DFT results

## C28H16N2 (C2/c), +3.6% shear strain between [010] and [001]
DD-r2SCANH results
remark: doubtful: the k-mesh, or the interpolation on it, may be too coarse
calculated electronic band gap: 2.73 eV

## ordered K0.5Na0.5NbSe3 (Cmm2, no. 35)
MACE-MPA-0 (machine-learned potential) results
minimum optical phonon frequency ω_min at the Γ point (imaginary modes negative): 31.75 cm-1

## Mg2Hg3Zn2Te7 (R3m, no. 160), ε_biax = -2.25% in the (10-10) plane, all other strains zero
PBEsol results
calculated electronic band gap: 0.19 eV

## GaIn5P3Sb3 (Pmm2)
HSE06 results
calculated electronic band gap: 0.37 eV

## BaGeBi2 (Cmcm, no. 63)
r2SCAN results
density ρ: 8.051 g/cm3
nearest-neighbor distance averaged over all atoms: 3.189 Å
a-axis length: 4.692 Å
cell length b: 11.96 Å
c-axis lattice parameter: 9.232 Å
average Ge-site bond length (9 nearest neighbors): 3.292 Å

## SrBiO3 (C2/m, no. 12)
HSE06 results
energy at which optical absorption first reaches 10 per micrometre: 1.904 eV
reflectivity R(λ = 589 nm): 43.35 %
refractive index at 589 nm: 3.685
extinction coefficient at 589 nm: 2.017
refractive index at 193 nm: 2.376
extinction coefficient at 193 nm: 0.877

## ordered Hg0.375Zn0.625S0.75Se0.25 (P3m1, no. 156)
Stillinger-Weber (force field) results
minimum optical phonon frequency ω_min at the Γ point (imaginary modes negative): 24.43 cm-1

## K2NaSmCl6 (Fm-3m, no. 225)
PET-OMat-S (machine-learned potential) results
mean atomic volume: 31.9 Å3/atom

## Ta8Hg (I4/mmm)
PET-OMAD-S (machine-learned potential) results
minimum optical phonon frequency ω_min at the Γ point (imaginary modes negative): 54.25 cm-1

## Mn4Fe2GaGe (Pmmm, no. 47)
PET-OMat-S (machine-learned potential) results
remark: doubtful: it relaxed to a cell whose proportions differ from the given one's by over 8%; without LO-TO splitting
maximum zone-center phonon frequency (no LO-TO splitting): 291 cm-1

## ordered In0.5Al0.5BP2 (P3m1, no. 156)
HSE12 results
calculated electronic band gap: 0.67 eV

## ZrPtSnSe6 (P3m1, no. 156)
rev-vdW-DF2 results
mean atomic volume: 24.0 Å3/atom

## Ca2TiSnO6 (Fm-3m, no. 225)
SevenNet-0 (machine-learned potential) results
mean atomic volume: 12.6 Å3/atom

## C18H12N4 (P-1, no. 2), at a pressure of 1.5 GPa
HSE06+D3 results
remark: doubtful
directional harmonic mean hole mass ⟨1/m_h*⟩⁻¹: 0.649 m_0

## ZrNbGaC (P-6m2, no. 187), ordering with P-6m2 symmetry, 0% of pairs unlike
r2SCAN results
electronic density of states near the Fermi level (within about 0.4 eV): 0.378 states/eV per atom
total energy minus that of the P-6m2 configuration in which 33% of pairs are unlike: 21.62 meV/atom

## As4SO7 (P-1, no. 2), at the lattice parameters of P4SO7
rev-vdW-DF2 results
calculated electronic band gap: 2.29 eV

## C18H8N4Se2 (C2/m, no. 12)
rVV10 results
mean atomic volume: 10.6 Å3/atom

## Ba2EuSb2 (P-3m1, no. 164)
PET-OMat-S (machine-learned potential) results
minimum optical phonon frequency ω_min at the Γ point (imaginary modes negative): 56.45 cm-1

## Cu2CdGeSe2Te2 (P1), P1 order with 50% unlike pairs
PBEsol results
electronic density of states near the Fermi level (within about 0.4 eV): 0.352 states/eV per atom
energy relative to the C2 ordering: 57.91 meV/atom

## ScAgZnAl (F-43m)
LDA results
electronic density of states near the Fermi level (within about 0.2 eV): 0.297 states/eV per atom
average electron speed at the Fermi level: 7.929 10⁵ m/s

## Co2Pt2Cu3 (R3m)
r2SCAN results
calculated electronic band gap: 0.00 eV

## Ta2IrAl5 (C2/m, no. 12), uniaxial strain ∥ [010]: +3.6%
AM05 results
calculated electronic band gap: 0.00 eV

## MoB3 (R-3m)
PBEsol results
bulk elastic modulus: 283 GPa

## Sr3Ga3Si2SbO14 (P321, no. 150), at the lattice parameters of Ba3Ga3Si2SbO14
GW (G₀W₀@r2SCAN) results
calculated minimum vertical band gap: 5.796 eV
median energy of optical transitions: 12.87 eV